Computed values

PBEsol ΔSCF on r2SCAN+rVV10 geometries predicts that a C atom (bonded to N and 2 C; C-N 1.37 Å, C-C 1.39 to 1.40 Å) of intact adsorbed benzotriazole on dried non-crystalline SiO2 with strained, surface-exposed Si and free OH at an areal density of 1.4 nm⁻² (at a coverage of 0.69/nm²) (remark: not checked against measurements; one small patch, and a learned potential made the glass; the surface is metastable, as it has a lower form) has a core-level C 1s binding-energy shift (relative to C bonded to N and 2 C in gaseous benzotriazole, 1.36, 1.39 and 1.41 Å from its heavy neighbours) of 1.26 eV.